DFT results

r²SCAN gives LiCrGe2O6(001) surface in No. 15 (10.2 Å slab) an ionization energy of 6.16 eV.
HISS predicts that A-type Y2O3(10-11) surface in No. 164 (11.1 Å slab) has an ionization energy of 2.84 eV.
HSE gives Tl2HgGeTe4(100) surface in No. 121 (12.5 Å slab) an ionization energy of 5.54 eV.
optB88-vdW gives Hg2SeTe(110) surface in No. 31 (12.0 Å slab) (remark: doubtful: the cells may differ in a second way, such as a distortion that only some of them made, so their differences needn't come from the stated change) an ionization energy of 5.23 eV.
DFT-LDA gives the (100) surface of Ag2SnS2Se in Cmc21 (12.2 Å film) an ionization energy of 5.52 eV.
PBEsol+D3(BJ) predicts that CaZnP(001) surface in No. 12 (12.5 Å slab) has an ionization energy of 3.00 eV.
r²SCAN predicts that RhAsP(100) surface in No. 4 (16.2 Å slab) has an ionization energy of 5.29 eV.
mTASK gives MgPbSnSe3(11-20) surface in No. 156 (10.3 Å slab) an ionization energy of 4.34 eV.
r2SCAN+rVV10+SOC predicts that an ultrathin sheet of Ge4SSe2Te in No. 6 (1 monolayer) has an ionization energy of 4.74 eV.
HSEsol predicts that Mg5STe4(100) surface in No. 119 (6.7 Å slab) (remark: doubtful: the cells may differ in a second way, such as a distortion that only some of them made, so their differences needn't come from the stated change) has an ionization energy of 6.05 eV.
r²SCAN gives KLaS2(11-20) surface in No. 166 (10.6 Å slab) an ionization energy of 4.49 eV.
HSE predicts that NaLiBe2P2(11-20) surface in No. 164 (7.3 Å slab) has an ionization energy of 5.05 eV.
MS0 predicts that an ultrathin sheet of NbS2Br2 has an ionization energy of 5.88 eV.
r2SCAN+SOC gives BaAgP(11-20) surface in No. 194 (6.6 Å slab) an ionization energy of 3.58 eV.
HSE predicts that the (010) surface of EuI2 in Pbca (14.8 Å film) has an ionization energy of 6.21 eV.
optB88-vdW gives BaAgSbSe3(010) surface in No. 11 (10.6 Å slab) an ionization energy of 4.48 eV.
r²SCAN gives Sr3Al2O6(101) surface in No. 139 (7.4 Å slab) an ionization energy of 4.74 eV.
HSE gives RbZnInAs2(100) surface in No. 12 (6.7 Å slab) an ionization energy of 3.86 eV.
GGA-PBEsol gives CaSbO4(110) surface in No. 2 (11.4 Å slab) an ionization energy of 6.17 eV.
MS1 gives Sc substituting for Ca in a sheet of CaS2O6 (1 in 4) an ionization energy of 2.97 eV.
MS-PBEl gives CaPdSeO6(11-20) surface in No. 149 (7.5 Å slab) an ionization energy of 6.22 eV.
DFT-LDA predicts that CuInTe2(100) surface in No. 31 (4.4 Å slab) has an ionization energy of 4.92 eV.
DFT-LDA gives CaBiS2Br(110) surface in No. 12 (7.7 Å slab) an ionization energy of 6.22 eV.
LDA+U+SOC gives a sheet of MnS2O6F2 in P-3 (1 layer) an ionization energy of 7.57 eV.
r2SCAN+D4 gives NaAuO2(100) surface in No. 63 (5.4 Å slab) an ionization energy of 4.60 eV.
HSE predicts that NaRhS2(10-10) surface in No. 164 (9.3 Å slab) has an ionization energy of 5.48 eV.
r²SCAN predicts that Fr2Pd3Te4(110) surface in No. 69 (6.0 Å slab) has an ionization energy of 3.29 eV.
BEEF-vdW gives AcZnAsO(101) surface in No. 129 (11.3 Å slab) an ionization energy of 2.92 eV.
HISS gives Si(001) surface in No. 11 (15.7 Å layer with hydrogen surface passivation) an ionization energy of 4.74 eV.
HSE predicts that CdHgTe2(110) surface in No. 122 (11.5 Å slab) has an ionization energy of 5.50 eV.
HISS predicts that RbIn4I5(110) surface in No. 87 (7.7 Å slab) has an ionization energy of 5.81 eV.
HSE12 predicts that Mg2SeTe(11-20) surface in No. 160 (10.9 Å slab) has an ionization energy of 6.45 eV.